Simulation summary

* InAgCa<sub>2</sub> [P4/mmm, No. 123]: r2SCAN lowest optical phonon frequency at Γ (imaginary shown as negative) 68.98 cm^-1
* tetrarooseveltite (BiAsO<sub>4</sub>): SevenNet-l3i5 (machine-learned potential) lowest optical phonon frequency at Γ (imaginary shown as negative) 72.32 cm^-1